When a Zn atom (neighbours O at 1.87, 2.01, 2.03 and 2.12 Å; nearest metal Zn at 2.83 Å; 2.14 Å from the defect) at an O vacancy (charge +2; the missing O was bonded to 2 In and 1 Zn; nearest metals Zn at 2.1 Å, In at 2.4 Å, In at 2.4 Å, Zn at 3.0 Å and In at 3.3 Å) in a-In–Ga–Zn–O with cation ratio In:Ga:Zn = 5:1:6 is calculated with HSE06 on r²SCAN geometries (remark: such values missed their lab check; a learned potential made the glass; includes a lasting rearrangement of the glass), the ⁶⁷Zn quadrupole coupling constant (C_Q) is 33.3 MHz and the asymmetry ηQ of the quadrupole coupling tensor is 0.64.
We ran DD-RSH-CAM on hydrogen in an interstitial position in 1T-hafnium(IV) sulfide in #164 (remark: this method missed its lab check) and found that its (+/-) thermodynamic transition level above the valence band edge is 1.75 eV and its (+/-) thermodynamic transition level below the conduction band edge is 0.30 eV.